Mg1 S2 Zn1(010) slab (space group Pmc21), 20.3 Å thick layer | DFT-r2SCAN | VBM depth below vacuum 6.29 eV
Fe8Al2Si (space group C2/m), (100) surface, 15.0 Å film | DFT-r2SCAN | density of states within about 0.2 eV of the Fermi energy 0.674 states/eV per atom | spin polarization ratio near the Fermi energy -39.09 % | maximum atom-resolved spin moment 2.900 μB
Cl1 O2 U1, freestanding sheet | DFT-r2SCAN | maximum atom-resolved spin moment 0.857 μB
Hf1 Sc4 Y1 (space group Amm2), Ta_Y center, sublattice concentration 1/6 | N12 | density of states within about 0.4 eV of the Fermi energy 1.531 states/eV per atom
Fe1 Nb1 O6 Ta1 (space group Cm) | DFT-PBEsol | cell volume per atom 12.1 Å^3/atom
Ag2 Br4 Hg1 (space group I-42m) | DFT-r2SCAN | reciprocal of the direction-averaged inverse hole effective mass 0.788 m_0
Ga1 Rh1 Ti1 V1 (space group F-43m) | DFT-PBEsol | density of states within about 0.2 eV of the Fermi energy 0.268 states/eV per atom | average vF 2.075 10⁵ m/s | spin polarization ratio near the Fermi energy -69.12 % | Hill shear modulus 91.78 GPa | modulus of elasticity (Hill average) 235.6 GPa | elastic stiffness coefficient c11 267.3 GPa
Ag8In3 (space group C2/m), (110) surface, 3.7 Å film | HISS | density of states within about 0.2 eV of the Fermi energy 0.364 states/eV per atom
Al5 Ni1 Pd4 (space group P4/mmm), Ge_Al center (site 1 of 3), sublattice concentration 1/20 | PET-OMat-S (machine-learned potential) | energy of substitution 1.34 eV
Co2 Hf1 Sc1 (space group P4/mmm) | PBEsol+SOC | net magnetization 0.28 μB/atom
Al2 C2 Ti3 W1 (space group P3m1), Al_C^0 center (next to 6 Ti), 32-atom cell, chemical potentials of the pure elements | mBEEF (remark: doubtful: it includes the strain energy of another functional's geometry) | defect formation energy 6.38 eV
Au2 Cs3 I1 (space group P4/mmm), Zn_Au center, dopant: Zn, 12.5% | DD-RSH-CAM | calculated gap between the highest occupied and lowest unoccupied levels 0.000 eV
In2 O6 Sn1 Zn1 (space group R3), Bi_Sn center, sublattice concentration 1/7 | rMS-RPBEl (remark: doubtful: the moment doesn't fit the electron count, so bands are partly filled on this k-mesh) | calculated largest energy gap near the Fermi level 0.812 eV | calculated gap between the highest occupied and lowest unoccupied levels 0.000 eV
Ge2 Si1 Ti3 Zr3(10-10) slab (space group P-62m), 12.1 Å thick layer | DFT-r2SCAN | work function φ 3.51 eV
Te1 Zn1 (space group P6422), Pb_Zn center, sublattice concentration 1/12 | DFT-r2SCAN (remark: doubtful) | energy of substitution 0.74 eV
As1 La1 Se1 Sr1 (space group R3m), P_Se center, sublattice concentration 1/7 | DFT-PBEsol (remark: doubtful) | total magnetization of the cell 0.242 μB | maximum atom-resolved spin moment 0.028 μB